DFT results

tetragonal HgGa2SiP4 (space group I-4), (211) surface plane by DFT (r2SCAN) → surface energy σ 0.80 J/m2
rhombohedral CaGe3Te4 (space group R3m), (21-31) surface plane by r2SCAN+rVV10 → surface energy σ 0.43 J/m2
monoclinic Mg6Be24Se25S5 (space group Pm), (012) surface plane by r2SCAN+rVV10 (remark: perhaps lowered by a distortion) → surface energy σ 0.80 J/m2
monoclinic CsTlSn2S3 (space group C2), (010) surface plane by r2SCAN+rVV10 → surface energy σ 0.30 J/m2
Bi8Zr3Ti5O28 (space group P1), (100) surface by DFT (r2SCAN) → surface energy σ 0.76 J/m2
trigonal TlIn5P6 (space group P31m), (10-10) surface plane by r2SCAN+rVV10 → surface energy σ 0.72 J/m2
Au3SbS3 (space group R3c), (40-41) surface by r2SCAN+rVV10 → surface energy σ 0.62 J/m2
tetragonal TiNbRu4Ga2 (space group P4/mmm), (001) surface plane by DFT-PBEsol → surface energy σ 2.84 J/m2
orthorhombic GdAgTi2O6 (space group Pmc21), (111) surface plane by DFT (r2SCAN) → surface energy σ 1.22 J/m2
tetragonal TaNb6Al (space group I4/mmm), (301) surface plane by DFT (r2SCAN) → surface energy σ 2.46 J/m2
orthorhombic Y3Ta3OsIr4PtSb6 (space group Pmm2), (100) surface plane by DFT (r2SCAN) (remark: may be polar) → surface energy σ 1.60 J/m2
monoclinic Bi4Sc2In6Ga4O21 (space group Cm), (001) surface plane by DFT (r2SCAN) → surface energy σ 0.48 J/m2